ordered W0.5Mo0.5O3 (P4/n, no. 85), uniaxial strain ε = -1% along [100] / PBEsol / strain energy 0.770 meV atom⁻¹ / uniaxial stress σ (positive in tension) -1.469 GPa